Simulation summary

crystal & space group & system & functional & remark & distance from the Ta atom to its nearest neighbour, O (charge +1) [Å] & displacement of the Ta atom from the lattice site (charge +1) [Å] & distance from the Ta atom to its nearest neighbour, O (charge -4) [Å] & displacement of the Ta atom from the lattice site (charge -4) [Å] \\
\hline
PbZrO3 & Pbam & Ta on Zr's site & HSE06 & this charge state isn't settled & 1.93 & 0.02 & 1.96 & 0.21 \\